Calculated properties

We ran GGA-PBE on a (10-10)-oriented Co2NiSi6 surface in P-3m1 (6.5 Å thick film) and found that its density of states N(E) averaged over approximately EF ± 0.2 eV is 0.492 states/eV per atom.

When a (001) slab of ScP (with a thickness of about 11 Å) is calculated with DFT-LDA, the density of states N(E) averaged over approximately EF ± 0.2 eV is 0.144 states/eV per atom.

When a (11-20)-oriented SrLa surface in P-6m2 (5.8 Å thick film) is calculated with optB88-vdW, the density of states N(E) averaged over approximately EF ± 0.2 eV is 1.655 states/eV per atom.

We ran GGA-PBE on a (110)-oriented Fe2PtNi surface in Pmmm (8.5 Å thick film) and found that its density of states N(E) averaged over approximately EF ± 0.2 eV is 0.827 states/eV per atom, its spin polarisation of the electronic states near the Fermi level is -58.66 % and its maximum site-projected spin moment is 2.931 μB.

When HfPtGe2 in Pmn21 is calculated with r2SCAN meta-GGA, the density of states N(E) averaged over approximately EF ± 0.2 eV is 0.343 states/eV per atom.

We ran GGA-PBE on RhCuAl4 in I422 (remark: doubtful) and found that its density of states N(E) averaged over approximately EF ± 0.2 eV is 0.361 states/eV per atom.

When a (110)-oriented face-centered cubic Ti surface (5.7 Å thick film) is calculated with GGA-PBE, the density of states N(E) averaged over approximately EF ± 0.2 eV is 1.853 states/eV per atom.

We ran r2SCAN meta-GGA on bcc Au (remark: doubtful) and found that its density of states N(E) averaged over approximately EF ± 0.2 eV is 0.264 states/eV per atom.

We ran GGA-PBEsol on a (010)-oriented HfTaSi surface in Amm2 (3.5 Å thick film) and found that its density of states N(E) averaged over approximately EF ± 0.2 eV is 0.968 states/eV per atom.

We ran GGA-PBEsol on a (010)-oriented Nb4CN surface in P21/m (4.7 Å thick film) and found that its density of states N(E) averaged over approximately EF ± 0.2 eV is 0.878 states/eV per atom.

We ran DFT-LDA on a (110)-oriented Mo surface in Im-3m (11.1 Å thick film) and found that its density of states N(E) averaged over approximately EF ± 0.2 eV is 0.818 states/eV per atom.

We ran PBE+D4 on the (010) surface of Ca2GaSb in Amm2 (9.2 Å film) and found that its density of states N(E) averaged over approximately EF ± 0.2 eV is 0.662 states/eV per atom.

We ran revPBE on a (001)-oriented MnP-type IrSi surface (6.3 Å thick film) and found that its density of states N(E) averaged over approximately EF ± 0.2 eV is 0.394 states/eV per atom.

We ran DFT-LDA on a (311) slab of Pd (thickness ~10 Å, Cu replacing the outermost Pd atoms) and found that its density of states N(E) averaged over approximately EF ± 0.2 eV is 1.660 states/eV per atom.

When a (100)-oriented δ-NbNi3 surface (6.3 Å thick film) is calculated with GGA-PBEsol, the density of states N(E) averaged over approximately EF ± 0.2 eV is 0.510 states/eV per atom.

We ran r2SCAN meta-GGA on a (100)-oriented WTiO4 surface in Imm2 (4.0 Å thick film) (remark: doubtful) and found that its density of states N(E) averaged over approximately EF ± 0.2 eV is 0.133 states/eV per atom and its spin polarisation of the electronic states near the Fermi level is 94.94 %.

When a (100)-oriented WMo surface in Cmmm (4.8 Å thick film) is calculated with GGA-PBE, the density of states N(E) averaged over approximately EF ± 0.2 eV is 2.001 states/eV per atom.

We ran revPBE on a (001)-oriented B33 ZrNi surface in Cmcm (8.1 Å thick film) and found that its density of states N(E) averaged over approximately EF ± 0.2 eV is 0.944 states/eV per atom.

We ran r2SCAN meta-GGA on a (001)-oriented FeS surface in Pnma (11.1 Å thick film) (remark: doubtful) and found that its density of states N(E) averaged over approximately EF ± 0.2 eV is 0.612 states/eV per atom.

We ran GGA-PBEsol on CoNi in P-6m2 and found that its density of states N(E) averaged over approximately EF ± 0.2 eV is 1.002 states/eV per atom, its average vF is 3.277 10⁵ m/s, its spin polarisation of the electronic states near the Fermi level is -69.83 % and its maximum site-projected spin moment is 1.759 μB. As measured, CoNi (Fm-3m) has an ordered moment of 1.8 μB (for Co, neutron diffraction).

When a (11-20)-oriented CuAl3 surface in R-3m (5.7 Å thick film) is calculated with GGA-PBE, the density of states N(E) averaged over approximately EF ± 0.2 eV is 0.415 states/eV per atom.

We ran GGA-PBE on the (010) surface of Hf2Nb3 in Fmmm (7.4 Å film) and found that its density of states N(E) averaged over approximately EF ± 0.2 eV is 1.537 states/eV per atom.

We ran GGA-PBE on a (010)-oriented W2MoGe2Si4 surface in Imm2 (9.8 Å thick film) and found that its density of states N(E) averaged over approximately EF ± 0.2 eV is 0.569 states/eV per atom.

When a (110) slab of RuNiAl2 (with a thickness of about 10 Å) is calculated with GGA-PBEsol, the density of states N(E) averaged over approximately EF ± 0.2 eV is 0.559 states/eV per atom.